Simulation summary

Task: estimate the r2SCAN+rVV10 result for Rb2PtAl2S5 (Imm2).
Answer: E_form -1.2 eV/atom

Task: estimate the r2SCAN+U result for Ba₂CuUO₆ (I4/m).
Answer: maximum on-site magnetic moment 0.65 Bohr magnetons, μ_0M_s 0.00 T and E(lowest non-FM order) − E(FM) -2 meV per magnetic atom

Q: What does r2SCAN meta-GGA give for Rh₃P₂ (P4̄m2)?
A: The shear modulus μ is 66 GPa and the E is 180 GPa.

Task: estimate the DFT (PBE) result for VO (Pm3̄m) (spin-unpolarized).
Answer: E_form -2.0 eV/atom
As measured, VO (face-centred cubic, Fm-3m) has a formation enthalpy of -431.8 kJ/mol (298 K).